When hexagonal antiperovskite Ba₃BiN is calculated with r2SCAN+rVV10, the ∂E_g/∂p is -60.1 meV/GPa, the calculated volume deformation potential of the band gap a_V is 1.74 eV, the calculated change in the smallest direct energy gap per unit volumetric strain is 1.74 eV and the bulk modulus B is 29.0 GPa.
When triclinic C₄H₄CuIN₂S (P-1, No. 2) is calculated with r2SCAN+rVV10, the ∂E_g/∂p is -3.4 meV/GPa, the calculated volume deformation potential of the band gap a_V is 0.05 eV, the calculated change in the smallest direct energy gap per unit volumetric strain is -0.03 eV and the bulk modulus B is 15.5 GPa.